tetragonal TaHf5Ge4 (P4/m, no. 83), (310) facet
functional: r²SCAN
surface energy per unit area: 2.10 J m⁻²

tetragonal Cu3GeSe4 (I-42m, no. 121), (001) facet
functional: r²SCAN
surface energy per unit area: 0.51 J m⁻²

monoclinic CdHg7Cs16I8Br24 (Cm, no. 8), (11-1) facet
functional: r²SCAN
surface energy per unit area: 0.11 J m⁻²

tetragonal Bi4Au2K (P42/mnm, no. 136), (311) facet
functional: r²SCAN+rVV10
surface energy per unit area: 0.51 J m⁻²

monoclinic Zn3K2O4 (C2/c, no. 15), (010) facet
functional: r²SCAN
surface energy per unit area: 0.56 J m⁻²

cubic CuNi3N (Pm-3m, no. 221), (211) facet
functional: r²SCAN
surface energy per unit area: 2.04 J m⁻²

Mg4ZnO5 (I4/m), (310) surface
functional: r²SCAN
surface energy per unit area: 1.03 J m⁻²

triclinic In8MoP7F48 (P-1, no. 2), (011) facet
functional: r²SCAN
surface energy per unit area: 0.07 J m⁻²

orthorhombic Cr4Zr2Si5 (Ibam, no. 72), (010) facet
functional: r²SCAN
surface energy per unit area: 1.87 J m⁻²

Zr5Al3N (P63/mcm), (11-22) surface
functional: GGA-PBEsol
surface energy per unit area: 1.88 J m⁻²

tetragonal In2GeS (I-42d, no. 122), (110) facet
functional: r²SCAN
surface energy per unit area: 0.50 J m⁻²

tetragonal SnBeAg2S4 (I-42m, no. 121), (110) facet
functional: r²SCAN
surface energy per unit area: 0.45 J m⁻²

triclinic copper(II) orthovanadate (P-1, no. 2), (011) facet
functional: r²SCAN
surface energy per unit area: 0.68 J m⁻²

hexagonal CrTiAs (P-62m, no. 189), (11-21) facet, NM calculation
functional: r²SCAN
surface energy per unit area: 1.85 J m⁻²

triclinic Ni4Mn2Zr3 (P-1, no. 2), (011) facet
functional: r²SCAN
surface energy per unit area: 2.09 J m⁻²

BaCa6O(PO4)4 (R-3m), (01-12) surface
functional: r²SCAN
surface energy per unit area: 0.92 J m⁻²

Pd5Se8 (F-43m), (100) surface
functional: r²SCAN+rVV10
surface energy per unit area: 0.59 J m⁻²

Zn3P2S8 (I-4m2), (213) surface
functional: r²SCAN
surface energy per unit area: 0.19 J m⁻²

PtIn6Ga2O8 (Fm-3m), (110) surface
functional: r²SCAN
surface energy per unit area: 0.90 J m⁻²

rhombohedral Ir3FeSm2 (R-3m, no. 166), (20-25) facet
functional: r²SCAN
surface energy per unit area: 1.85 J m⁻²

orthorhombic Hg2CuTe3 (Imm2, no. 44), (010) facet
functional: r²SCAN+rVV10
surface energy per unit area: 0.35 J m⁻²

orthorhombic CdLaCsS3 (Cmcm, no. 63), (010) facet
functional: r²SCAN
surface energy per unit area: 0.22 J m⁻²

trigonal Tm3N2 (P-3m1, no. 164), (10-12) facet
functional: r²SCAN+rVV10
surface energy per unit area: 1.43 J m⁻²

orthorhombic Sc3PN (Cmcm, no. 63), (130) facet
functional: r²SCAN+rVV10
surface energy per unit area: 1.37 J m⁻²